crystal & space group & system & functional & remark & result & experimental value \\
\hline
Ti$_6$Co$_5$Cu(001) & Immm, no. 71 & 6.3 Å thick layer & DFT (r2SCAN) & doubtful & magnetic moment per atom 0.0 μB/atom & - \\
CaGe2O5 & Pbam & Si substituting for Ge (5-fold site), 1 in 8 & PBE0 & - & calculated largest spacing between adjacent energy levels near the Fermi level 5.663 eV; calculated energy separation between the highest filled and lowest empty states 5.663 eV & - \\
MgNbCo$_2$(110) & Fm$\bar{3}$m, no. 225 & 10.6 Å thick layer & DFT (r2SCAN) & - & specific surface energy 2.1 J m⁻² & - \\
ZrCoGe(100) & P4/nmm, no. 129 & 13.3 Å thick layer & DFT-PBEsol & - & calculated band-gap energy 0.0 eV & - \\
AgBS$_2$ & - & (001)-oriented film, ≈9-Å-thick layer with the outermost S substituted by O, indices in the ordered crystal's lattice basis & DFT (r2SCAN) & - & electron affinity χ 4.2 eV & - \\
AgInSe$_2$(010) & Pna2$_1$, no. 33 & 17.1 Å thick layer & HSEsol & - & calculated smallest valence-to-conduction band gap at the same k-point 1.460 eV & bulk AgInSe2 (I-42d): band gap 1.18 eV \\
NiCuAl3 & - & (11-20) film, about 8 Å thick & DFT-PBEsol & - & a 4.793 Å; unit-cell edge length b 10.24 Å; mean NN distance 2.434 Å; out-of-plane distance between the outermost atoms 7.028 Å & - \\
CaFePN & P4/nmm & - & MACE-MPA-0 (machine-learned potential) & - & cell volume per atom 13 Å3/atom & - \\
TaNi$_2$Si$_2$ & Fmmm, no. 69 & - & SG4 & - & cell volume per atom 13 Å3/atom & - \\
Al$_2$SiS(110) & I$\bar{4}$2d, no. 122 & 7.8 Å thick layer & DFT-PBEsol & - & specific surface energy 0.8 J m⁻² & - \\
NaAlP$_2$Se$_6$ & - & neutral sodium vacancy defect in a sheet, 40-site supercell & DFT-PBEsol & - & work function 6.1 eV & - \\
Zr3RuO & - & (110) film, about 9 Å thick (on the ordered crystal's own axes), with Hf for the outermost Zr & DFT (r2SCAN) & - & work function 3.5 eV & - \\
PtSbAs(001) & P2$_1$3, no. 198 & 6.2 Å thick layer & N12-SX & doubtful: it includes the strain energy of another functional's geometry & specific surface energy 1.0 J m⁻² & - \\
SnTaO3 & C2 & - & DFT (r2SCAN) & doubtful: the gap is so narrow that the bands may be crossed or inverted & calculated band-gap energy 0.1 eV & - \\
face-centered cubic Ni(311) & - & 11.5 Å thick layer & DFT-PBEsol & - & D(E) averaged from about 0.2 eV below to about 0.2 eV above E$_F$ 1.698 states/eV per atom; spin polarisation in the vicinity of the Fermi level -79.64 %; largest single-site spin moment (m$_{max}$) 0.742 μ_B & - \\
Cd$_4$Hg$_3$S$_5$Se$_2$ & Cm, no. 8 & iodine substitutional on selenium (next to 3 Cd and 1 Hg), sublattice concentration 1/6 & GAM & - & substitution energy 0.1 eV & - \\
Sc$_3$BiS$_6$ & P2$_1$/m, no. 11 & - & hybrid DFT (HSE06) & - & a 10.71 Å; unit-cell edge length b 3.808 Å; c-axis length 10.86 Å; crystallographic density D$_x$ 4.269 g/cm³; mean NN distance 2.598 Å; lattice angle β of the conventional cell 109.6 ° & - \\
BaSc$_4$Al$_5$(110) & P4/mmm, no. 123 & 9.8 Å thick layer & HSE03 & - & D(E) averaged from about 0.2 eV below to about 0.2 eV above E$_F$ 0.525 states/eV per atom & - \\
Sr$_5$N$_2$Se$_2$ & C2/m, no. 12 & - & DFT (r2SCAN) & - & Θ$_D$ (elastic) 257.2 K & - \\
YbRh$_2$Si$_2$ & I4/mmm, no. 139 & iron substitutional on rhodium, sublattice concentration 1/10 & MACE-MPA-0 (machine-learned potential) & - & substitution energy 1.2 eV & - \\
La$_9$In$_3$N$_2$ & P$\bar{3}$m1, no. 164 & - & mBEEF & - & D(E) averaged from about 0.4 eV below to about 0.4 eV above E$_F$ 0.832 states/eV per atom & - \\
ScBi$_3$Sb$_2$Te$_9$ & P3m1, no. 156 & tin substitutional on bismuth (site 3 of 3), sublattice concentration 1/9 & HSE06+D3(BJ) & doubtful: it includes the strain energy of another functional's geometry & substitution energy 0.0 eV & - \\
Y2FeC2 & C2/m & (001) surface, 16.9 Å film & DFT-PBEsol & - & D(E) averaged from about 0.2 eV below to about 0.2 eV above E$_F$ 0.670 states/eV per atom; spin polarisation in the vicinity of the Fermi level 11.37 %; largest single-site spin moment (m$_{max}$) 0.618 μ_B & - \\
Ba3LaRu2O9 & P63/mmc & Cl substituting for O (6-fold site), 1 in 18 & DFT (r2SCAN) & - & total spin moment per cell 5.011 μ_B; largest single-site spin moment (m$_{max}$) 0.794 μ_B & - \\
CsHg$_2$GaSe$_4$(010) & I222, no. 23 & 12.4 Å thick layer & DFT (r2SCAN) & - & ionization potential (IP) 5.8 eV & - \\
ordered In$_{0.2}$Ga$_{0.8}$As & I$\bar{4}$m2, no. 119 & - & r2SCAN+rVV10 & - & reciprocal of the direction-averaged inverse hole effective mass 0.106 m_0 & - \\
NbFeS$_5$ & P2$_1$/m, no. 11 & ultrathin sheet, N = 2 layers & hybrid DFT (HSE06) & doubtful: the cells may be in different spin or electronic states, so their differences needn't come from the stated change & D(E) averaged from about 0.2 eV below to about 0.2 eV above E$_F$ 0.096 states/eV per atom; spin polarisation in the vicinity of the Fermi level 14.61 %; largest single-site spin moment (m$_{max}$) 2.369 μ_B & - \\
LuPtSn & P31m, no. 157 & neutral lutetium vacancy defect, 27-site supercell & DFT-PBEsol & - & D(E) averaged from about 0.4 eV below to about 0.4 eV above E$_F$ 0.446 states/eV per atom & - \\
Ir$_4$Cu(101) & I4/m, no. 87 & 12.8 Å thick layer & r2SCAN+SOC & doubtful: it includes the strain energy of another functional's geometry & specific surface energy 2.9 J m⁻² & - \\
Nb$_5$Ir$_7$ & Pmm2, no. 25 & - & DFT-PBEsol & - & D(E) averaged from about 0.4 eV below to about 0.4 eV above E$_F$ 0.803 states/eV per atom & - \\
AgNiTe2 & R-3m & Pb substituting for Ag, 1 in 7 & DFT (r2SCAN) & - & D(E) averaged from about 0.4 eV below to about 0.4 eV above E$_F$ 0.566 states/eV per atom & - \\
Ni$_4$Al(001) & I4/m, no. 87 & 3.5 Å thick layer & hybrid DFT (HSE06) & doubtful: it includes the strain energy of another functional's geometry & specific surface energy 2.3 J m⁻² & - \\